Simulation summary

Compound, Case, Method, Remark, Net Bader charge on the adsorbate [e], Work function change on adsorption [eV]
GaCl3 adsorbed on bare Ru(0001), "coverage 0.99 per nm², intact", r²SCAN+rVV10, "at best metastable, as a reacted form is lower in r2SCAN+rVV10", -0.45, -0.11